Simulation summary

HISS gives vacant O site near the boundary between non-crystalline La2O3 and non-crystalline SiO2 (5.8 Å into the amorphous La2O3 from interface 2, at a site bonded to 3 La) (remark: one site in one model; the glass itself may hold the carrier; the same calculation in HSE06 missed its lab check) an E(+1/0) − EV, with EV of amorphous La2O3 of 4.81 eV.
DFT-r2SCAN gives a Zn atom (bonded to 4 O at 1.93 to 2.00 Å) in amorphous Ga-Zn mixed oxide with a molar Ga-to-Zn ratio of 1:5 (defect-free, quenched sample 4) (remark: such values missed their lab check; a learned potential made the glass) a ⁶⁷Zn quadrupole coupling C_Q (eQV_zz/h) of -16.1 MHz and an asymmetry ηQ of the quadrupole coupling tensor of 0.78.
PBEsol on r2SCAN geometries gives Ir dissolved in cobalt disilicide [Fm-3m, no. 225] (rich limits set by the pure elements or spontaneous vacancies, ignoring other compounds) (remark: the same calculation in r2SCAN missed its lab check; this route is in doubt) an equilibrium activation energy Q for diffusion via Co vacancies in the Co-rich limit, measured from its lowest-energy site of 5.65 eV, an activation energy for Si-vacancy-mediated diffusion at equilibrium under Co-rich conditions, referenced to the most stable site of 4.19 eV, an activation energy for Co-vacancy-mediated diffusion at equilibrium under Si-rich conditions, referenced to the most stable site of 2.95 eV and an equilibrium activation energy Q for diffusion via Si vacancies in the Si-rich limit, measured from its lowest-energy site of 6.70 eV.
r2SCAN+rVV10 gives the reaction Ge-Ge + H2 → Ge-H + H-Ge of one molecule with one Ge-Ge bond in GeSe (amorphous) (at one 2.55 Å bond picked as typical, with the attacked Ge bonded to 2 Se and 2 Ge, and the leaving Ge to 3 Se and 1 Ge at angles of 105°, 115° and 132° to the bond, at the transition state) (remark: a learned potential made the glass; other bonds change too; a higher saddle may lie on the way) a net atomic charge on the attacked Ge (Bader) of 0.73 e, a q_Bader(leaving Ge) of 0.82 e, a Bader charge q of the attacking H from the incoming molecule of -0.15 e and a Bader charge on the transferred H atom of -0.02 e.